Simulation summary

Calculations on AlAu2V8SiB4 (Imm2) with r2SCAN yield an average distance from Si to its 12 nearest neighbors of 2.789 Å.